Computed values

According to r²SCAN+rVV10, the Ga-Sn-Bi compound GaSn2Bi [R3m, No. 160] has a formation energy per atom of 0.0 eV atom⁻¹.
At the HSE06 level, Tl2Cu2SnS4 [Ibam] shows a formation energy per atom of -0.4 eV atom⁻¹.
According to r²SCAN+rVV10, the scandium telluride ScTe2 [P-3m1, No. 164] has a formation energy per atom of -1.0 eV atom⁻¹.
According to r2SCAN, the Sc-Mg-Zr compound Sc2Mg2Zr [I4/mmm, No. 139] has a formation energy per atom of 0.0 eV atom⁻¹.
At the r2SCAN level, BaMg2P2 [P-3m1] shows a formation energy per atom of -1.1 eV atom⁻¹.
At the r²SCAN+rVV10 level, γ-nickel (spin-unpolarized) shows a formation energy per atom of 0.1 eV atom⁻¹.
According to r2SCAN, L10 PdCd has a formation energy per atom of -0.5 eV atom⁻¹.
According to r2SCAN, CaAl2O4 (monocalcium aluminate) [Cmcm, No. 63] has a formation energy per atom of -3.2 eV atom⁻¹. When CaAl2O4 (orthorhombic) is measured, the formation enthalpy is -2326 kJ/mol.
At the r²SCAN+rVV10 level, orthorhombic ZnSiN2 [Pna21] shows a formation energy per atom of -1.0 eV atom⁻¹.
At the r²SCANh level, ErBiTe3 [R3m] shows a formation energy per atom of -1.0 eV atom⁻¹.
At the r2SCAN level, MgFe2PdO6 [R3] shows a formation energy per atom of -1.6 eV atom⁻¹.
At the r2SCAN level, Ba6RhPt2 [Pnnm] shows a formation energy per atom of -0.5 eV atom⁻¹.
At the r2SCAN level, the Nd-Co-In compound Nd2Co2In [P4/mbm, No. 127] shows a formation energy per atom of -0.2 eV atom⁻¹.
According to r²SCAN+rVV10, Ac2TeSe [R-3m] has a formation energy per atom of -2.0 eV atom⁻¹.
According to r2SCAN, the Sc-Mg-Rh compound Sc3MgRh4 [R-3m, No. 166] has a formation energy per atom of -1.0 eV atom⁻¹.
According to r2SCAN, the titanium tantalum carbide TiTa2C [Cmmm, No. 65] has a formation energy per atom of -0.4 eV atom⁻¹.
According to r2SCAN, the strontium chromium rhenium oxide SrCrReO6 [P312, No. 149] has a formation energy per atom of -2.3 eV atom⁻¹.
According to r2SCAN, SrAlGeH [P3m1, No. 156] has a formation energy per atom of -0.6 eV atom⁻¹.
According to r2SCAN, the Ac-Pt-Au compound Ac3Pt8Au [R3m, No. 160] has a formation energy per atom of -1.0 eV atom⁻¹.
According to HSE06, the lithium scandium sulfide LiScS2 [R-3m, No. 166] has a formation energy per atom of -2.0 eV atom⁻¹.
According to r²SCAN+U, CoP2O7 [P2_1/c, No. 14] has a formation energy per atom of -1.9 eV atom⁻¹.
According to r2SCAN, the yttrium copper telluride YCuTe2 [P2/m, No. 10] has a formation energy per atom of -1.1 eV atom⁻¹.
At the r2SCAN level, SiSe (silicon monoselenide) [P2_1/c, No. 14] shows a formation energy per atom of -0.3 eV atom⁻¹.
At the r²SCAN+rVV10 level, K2PdS2 [Immm] shows a formation energy per atom of -1.1 eV atom⁻¹.